When orthorhombic Rb2Li2ZrSe4 [No. 21] is calculated with HSE06, the formation energy from the elements is -1.5 eV atom⁻¹.